r2SCAN meta-GGA run on PtAgF6 (space group R-3), pressurized to 8 GPa finished: volume = 11.9 Å³ per atom
PET-MAD-S 1.6 (machine-learned potential) run on Ag5F4Cl (space group I4/m) finished: formation energy = -1.07 eV per atom
r2SCAN meta-GGA run on β-lutetium pyrosilicate, pressurized to 4.5 GPa finished: hole mass (harmonic mean over directions) = 2.629 m_e
r2SCAN+rVV10 run on ZrCoSi (space group Pnma), +2.4% biaxial strain in the (010) plane finished: volume = 14.9 Å³ per atom
ωB97X run on EuCuSF (space group P4/nmm) finished: largest spin moment on one atom = 6.730 μB
HSE06 hybrid DFT run on In6N4PAs (space group P3m1) finished: volume = 18.8 Å³ per atom
r2SCAN meta-GGA run on barium metaniobate (BaNb2O6) (space group Pmma) finished: median energy of the optical transitions = 6.734 eV
SevenNet-l3i5 (machine-learned potential) run on KCdCrBr6 (space group P312), +1% (0001) biaxial strain, out-of-plane dimension fixed finished: energy relative to the unstrained cell = 0.924 meV/atom, mean in-plane stress, positive in tension = 0.421 GPa